Computed values

| formula | space group | method | result |
|---|---|---|---|
| Ca3MgO4 | Cmmm, No. 65 | DFT-HSE06 | theoretical least direct gap 5.67 eV |
| PrPdGeSi | Cmcm | DFT-r2SCAN | volume 20.0 Å³ per atom |